Simulation summary

With r²SCAN, we obtain for the (101) facet of Ta2Si (ditantalum silicide) (space group I4/mcm) a work function Φ of 3.98 eV.

With HSEsol, we obtain for Ag16Mg7SnGe8Se32 (space group P1) a net spin moment of 0.00 μB/atom.

Calculations on RaCu2TiS4 (space group P2221) with r²SCAN+rVV10 yield a volumetric mass density of 4.53 g/cc, an E_compound − E_competing phases of -11 meV/atom and a cohesive energy (E_coh) of 4.73 eV per atom.

With r²SCAN, we obtain for the (112) facet of TaGa2Al (space group I4/mmm) (remark: on (112), next to Al and Ta) a final-state energy for CH4 dissociation onto adjacent sites (r2SCAN) of -0.25 eV.

Calculations on YPt4Ge3 (space group P4/mmm) with GGA-PBEsol yield a volumetric mass density of 12.88 g/cc, an E_compound − E_competing phases of 120 meV/atom and a total density of states (TDOS) at E_F of 0.48 per eV per atom.

With r²SCAN+rVV10, we obtain for Nb2MoO6 (space group P42/mnm) a mean atomic volume of 11.6 A^3/atom.

With r²SCAN, we obtain for Y4O5Se (space group P-3m1) a volumetric mass density of 5.57 g/cc and a cohesive energy (E_coh) of 6.92 eV per atom.

With r²SCAN+rVV10, we obtain for GdMgZn2N16H32Cl8 (space group P2/m) a net spin moment of 0.00 μB/atom.

Calculations on the (001) facet of Ca7CuW8O32 (space group P-4) (on: anion) with r²SCAN+U+rVV10 yield an energy of adsorption E_ad of H bound to an anion of -0.52 eV.

With r²SCAN, we obtain for TiTa15Pt16Ga16 (space group I-43m) a bulk modulus B of 191 GPa.

With r²SCAN, we obtain for Co2Ni2Ga (space group I4/mmm) an E_f of -0.12 eV per atom.

With r²SCAN+rVV10, we obtain for Sc4Cr5MoO24 (space group P1) a net spin moment of 0.00 μB/atom.

With r²SCAN, we obtain for Li2MgHf2N4 (space group Pm) an E_f of -1.44 eV per atom.

Calculations on Co3CuGa4 (space group R3) with r²SCAN+rVV10 yield a volumetric mass density of 8.73 g/cc, an E_compound − E_competing phases of 68 meV/atom, a cohesive energy (E_coh) of 4.04 eV per atom and a total density of states (TDOS) at E_F of 0.33 per eV per atom.

Calculations on the (1-20) facet of triclinic bismuth orthotantalate with r²SCAN yield a surface energy σ of 0.81 J/m².

With r²SCAN, we obtain for Zn5Ga16Sn3Sb24 (space group P2) a bulk modulus B of 51 GPa.

With r²SCAN+rVV10, we obtain for the (100) surface of La6NiW2O13Cl5 (space group P-1) an ionization potential of 3.88 eV.

Calculations on InGa2Te3 (space group C2/m) with HSE yield a computed minimum direct band gap of 1.88 eV.

With r²SCAN+rVV10, we obtain for Sc3RuBr4 (space group I4/m) (remark: the magnetic order is undecided) a highest magnetic moment on any atom of 0.08 Bohr magnetons, a saturation magnetic polarisation J_s of 0.01 T and an absolute DOS spin polarization at E_F of 13 %.

With HSE, we obtain for hexagonal perovskite barium nickel trioxide a computed minimum direct band gap of 3.26 eV.

Calculations on Sc15Hf6Hg4Cd2B36 (space group C2/m) with r²SCAN yield a volumetric mass density of 7.15 g/cc, an E_compound − E_competing phases of 29 meV/atom, a cohesive energy (E_coh) of 6.02 eV per atom and a total density of states (TDOS) at E_F of 0.30 per eV per atom.

Calculations on HfZr3Sn4O12 (space group P1) with HSEsol yield a mean atomic volume of 13.3 A^3/atom.

With r²SCAN, we obtain for NdSbSiO6 (space group P312) a shear elastic modulus of 81 GPa and a Young's modulus E of 210 GPa.

Calculations on NbSi (space group I41/amd) with r²SCAN yield an E_f of -0.61 eV per atom.